Simulation summary

4H-SiC [P6_3mc], vanadium atom occupying a Si lattice site adjacent to interstitial H, 4H polytype, charge -1, spin 1/2, on the hexagonal site of Si, about Cs symmetry, nucleus: C with 3 Si at 1.85 Å and 1 V at 2.07 Å, 2.07 Å from the atom with the most spin
functional: DFT-HSE06
remark: a mean over unlike nuclei or directions
isotropic HFCC for ¹³C: -12.9 MHz
¹³C anisotropic hyperfine parameter b (A∥ = a + 2b): -1.35 MHz
local spin population from Voronoi analysis: 0.005 electrons
s contribution to the site's PAW-sphere spin magnetisation: -0.002 electrons
PAW-sphere p spin population of the atom: -0.007 electrons

reaction of TaH3Br2 with H2 to form TaH4Br and HBr in the gas phase
functional: collision-limit rate theory on ωB97M-V//ωB97X-D3(BJ)
remark: this method missed its lab check on rates; no saddle was found, and the real rate may be far lower
decadic logarithm of an upper limit on the probability that a collision results in reaction at 100 °C in the high-pressure limit: -25.3
decadic logarithm of an upper limit on the probability that a collision results in reaction at 200 °C in the high-pressure limit: -19.8
decadic logarithm of an upper limit on the probability that a collision results in reaction at 300 °C in the high-pressure limit: -16.2
decadic logarithm of an upper limit on the probability that a collision results in reaction at 400 °C in the high-pressure limit: -13.7

a C vacancy near the interface of SiO2 on 4H-SiC(1-100), 3.8 Å into the 4H-SiC from interface 2, at a site bonded to 4 Si
functional: HISS
remark: one site in one model; shallow levels aren't counted
favoured charge state with the Fermi energy at the 4H-SiC VBM: 2 e
equilibrium defect charge with E_F aligned to the bottom of the conduction band of 4H-SiC: -2 e

free sheet of graphene, one impact of a neutral 25 eV F atom, incident along the normal, on a line that passes 1.10 Å from C at the top and 1.11 Å from C at the top, slab at 0 K, at the moment of the greatest force on the projectile
functional: RPBE on r2SCAN geometries
remark: not checked against measurements; one trajectory, not a mean
potential energy with respect to the substrate at rest and the projectile at infinite separation: 12.93 eV

polar orthorhombic Hf0.5Zr0.5O2 (space group Pca2_1) with 3.12% of the cations replaced by La and 1.56% of the anions replaced by H, cell and ions relaxed to zero stress, single Zr16Hf15LaO63H SQS cell, single-domain state, 1 along the long axis, 3 along P measured from the fluorite phase
functional: DFT-PBEsol
remark: not checked against measurements
piezoelectric coefficient e33: -1.46 C m⁻²
piezoelectric coefficient e31: -1.55 C m⁻²
piezoelectric coefficient e32: -1.55 C m⁻²
piezoelectric coefficient e15: -0.25 C m⁻²
piezoelectric coefficient e24: 0.69 C m⁻²

beta-Si3N4, C atom occupying a Si lattice site adjacent to a Ti atom occupying a Si lattice site (CSi–TiSi), charge -3, spin 1/2, about C1 symmetry, nucleus: Ti with 4 N at 1.91 to 2.07 Å, part of the defect and with the most spin
functional: r2SCAN on HSE06 geometries
remark: transition-metal guests' couplings missed their lab check; much of the isotropic part may be the PAW potential's error; the orbital term is left out, and may be large; in a test radical the isotropic part was over 25% off the all-electron value
⁴⁷Ti Fermi contact term a_iso: 32.1 MHz

clean (110) surface of GaAs following HCl adsorption to a coverage of 4.4 molecules/nm², 1.35 nm² supercell
functional: r2SCAN+rVV10
remark: from a provisional projection
mean Cl-Ga ICOHP for added Cl bonded to 1 Ga: -6.59 eV
mean ICOBI per Cl–Ga bond, added Cl with 1 Ga neighbours: 0.89

individual Rh adatom on a bare (-111)-oriented monoclinic ZrO2 substrate, unreacted adsorbed state
functional: r2SCAN+rVV10
remark: this method missed its lab check; rests on an intact structure that is metastable against reacting with the surface
energy released on adsorbing a free atom from vacuum (positive if exothermic): 2.71 eV